DFT results

r2SCAN meta-GGA run on orthorhombic CaCd2O3 in #71, temperature: 900, carriers: holes, doping: 19 finished: ratio of the best axis's peak power factor with holes at 900 K by AMSET to the worst axis's at that doping = 4.7, peak figure of merit with holes at 900 K for an assumed lattice = 0.85, holes' deformation potential = 1.2 eV, electronic permittivity, as AMSET was given it = 4.8, static permittivity, as AMSET was given it = 16.1, polar phonon's effective energy = 61 meV